When the reaction Sn(NMe2)4 → Sn(NMe2)3* + NMe2* (dissociative adsorption) on bare monoclinic ZrO<sub>2</sub>(-111) (in-plane supercell area of 1.33 nm²) is calculated with r2SCAN+rVV10, the Sn-O distance at the transition state (a bond that the reaction forms) is 2.56 Å, the N-Zr distance at the transition state (a bond that the reaction forms) is 2.18 Å and the Sn-N distance at the transition state (a bond that the reaction breaks) is 3.07 Å.